Calculated properties

Q: What does DFT-r2SCAN give for Ag2AuZn4 (space group Cmmm)?
A: The real relative permittivity (n² − k²) at 633 nm is -19 and the imaginary relative permittivity (2nk) at 633 nm is 12.

Task: estimate the DFT-HSE06 result for LiMnP3O9 (space group P2_12_12_1).
Answer: size of the largest magnetic moment inside any manganese atomic sphere 4.28 μB

Q: What does r2SCAN+rVV10 give for C18H24CuN6O6 (space group P-1)?
A: The conduction-band effective mass at 5° from [01−1] is 16 m_e and the conduction-band effective mass at 6° from [011] is 35 m_e.

Q: What does DFT-HSE06 give for KNdTe2 (space group R-3m) (remark: 4f levels left out)?
A: The calculated band gap is 1.86 eV.

Task: estimate the DFT-r2SCAN result for Hf2Ir3In2 (space group R-3m).
Answer: interband contribution to ε_2 at 3 eV 11 and interband contribution to ε_2 at 5 eV 16

Q: What does GW (G0W0 from r2SCAN) give for Cs2Se3 (space group Cmc2_1)?
A: The calculated direct gap E_g^dir is 2.34 eV, the Z(VBM) is 0.74, the QP renormalization factor Z_CBM is 0.77, the calculated E_g (with SOC) is 2.26 eV and the calculated minimum direct band gap with spin-orbit coupling is 2.32 eV.

Q: What does DFT-r2SCAN give for NbO2 (space group I4_1/amd)?
A: The interband contribution to ε_2 at 0.5 eV is 4.7, the interband contribution to ε_2 at 0.75 eV is 1.6, the interband contribution to ε_2 at 1 eV is 0.86, the interband contribution to ε_2 at 1.25 eV is 0.79, the interband contribution to ε_2 at 1.5 eV is 1.9 and the interband contribution to ε_2 at 2 eV is 5.0.

Q: What does r2SCAN+rVV10 give for Sr6RhIr (space group C2/m)?
A: The interband contribution to ε_2 at 3 eV is 6.0 and the interband contribution to ε_2 at 5 eV is 2.2.